First-principles data

GaN(0001), with three Cl for every four top Ga atoms, etch step *GaCl + *N + HF(g) + HF(g) → *GaCl-F + *N-H + HF(g) (HF splitting its H-F bond over GaCl and N, with a second HF as the proton's relay), at a site where one N atom starts bonded to Ga at 1.93, Ga at 1.94, Ga at 1.95, Ga at 1.98 Å, 1.05 nm² cell by rev-vdW-DF2//r2SCAN+rVV10 (remark: not checked against measurements; other bonds change too; the polar slab has an unscreened field; the product isn't quite the equation's) → reaction energy at infinite separation of both reactants and products 0.79 eV, reaction energy with products still adsorbed, relative to the separated reactants 0.71 eV
the reaction cyclo[C(CH2CH3)CH2CH2CHCH]* → EtCpH* + H* on Ru(10-11), EtCpH: 1-ethylcyclopentadiene by rev-vdW-DF2 (remark: not checked against measurements) → ΔE of reaction with adsorbates at infinite separation -0.60 eV
the reaction Al(N(CH3)2)2(Me-amd)* → Al(N(CH3)2)(Me-amd)* + N(CH3)2* on Al/Ni-terminated NiAl(110), Me-amd: N,N'-dimethylacetamidinate by rev-vdW-DF2 (remark: this method puts whole depositions too far uphill) → ΔE of reaction with adsorbates at infinite separation -0.06 eV
amorphous Al2O3 with 7.2 OH/nm², reaction O-H* + Ru(dmbd)(CO)3 → O-Ru(CO)3(dmbd·H)* (Ru(dmbd)(CO)3 = tricarbonyl(2,3-dimethylbutadiene)ruthenium), 1.11 nm² cell by ωB97M-V//r2SCAN+rVV10 (remark: not checked against measurements; one patch of a glass that a learned potential made; the slab has a lower form) → reaction energy from the separated reactants to the adsorbed products -0.23 eV
formation of adsorbed Cp and SiI3 from adsorbed cyclo[CH(SiI3)CHCHCHCH] on silicon-terminated C49-TiSi2(021) (axis convention a < c < b) by rev-vdW-DF2 (remark: not checked against measurements; the surface itself rearranges; an adsorbate has partly split) → ΔE of reaction with adsorbates at infinite separation -0.53 eV
otherwise H-covered Si(001)-(2×1) with SB steps (rebonded), reaction BCl3(g) → BCl2* + Cl* (dissociative adsorption) at two neighbouring rebonded atoms at a step's foot (bare Si and bare Si), 4.73 nm² cell by RPBE//r2SCAN+rVV10 (remark: not checked against measurements) → reaction energy from separated reactants to product -1.94 eV
(110) surface of niobium carrying 3.3 F per nm² on the terrace, etch step *NbF + *F → NbF2(g) (the Nb is an adatom, and takes F from the terrace), 1.23 nm² cell by rev-vdW-DF2//r2SCAN+rVV10 (remark: not checked against measurements) → reaction energy with the products still adsorbed 0.53 eV, reaction energy to the adsorbed product in its most stable configuration found -0.38 eV
the reaction Mo((CH3)3CNH)(NH2)* → Mo(NH2)* + (CH3)3CNH* on Mo/N-terminated β-Mo2N(001) by optB88-vdW//rev-vdW-DF2 (remark: this method puts whole depositions too far uphill; the program warned about an electronic state) → ΔE of reaction with adsorbates at infinite separation 0.93 eV
elementary step Al(C2H5)F2* + * → AlF2* + C2H5* on Al-terminated RuAl(100) by r2SCAN+rVV10//rev-vdW-DF2 (remark: this method puts whole depositions too far uphill) → ΔE of reaction with adsorbates at infinite separation 1.17 eV
surface decomposition of CH2CCHC* to CHCCHC* + H* on the Al termination of θ-CuAl2(001) by RPBE//rev-vdW-DF2 (remark: not checked against measurements; the surface itself rearranges) → ΔE of reaction with adsorbates at infinite separation 0.86 eV
amorphous SiO2 with 4.1 OH/nm², reaction O-H* + HfCp(NMe2)3 → O-Hf(C5H5)(NMe2)2* + HNMe2 (HfCp(NMe2)3 = (cyclopentadienyl)tris(dimethylamido)hafnium) at a full inhibitor layer of 1,2,4-triazole (bound by triazole + OH* → C2H2N3* + H2O; 3.4 per nm²), less one molecule per cell,, 1.45 nm² cell by ωB97M-V//r2SCAN+rVV10 (remark: not checked against measurements; one patch of a glass that a learned potential made; the slab has a lower form) → reaction energy from the separated reactants to the adsorbed products -2.04 eV, reaction energy including product desorption, relative to the separated reactants -1.02 eV
elementary step SiHCH3* + * → CH3* + SiH* on Si-terminated Mo3Si(110) by rev-vdW-DF2 (remark: not checked against measurements) → ΔE of reaction with adsorbates at infinite separation 0.36 eV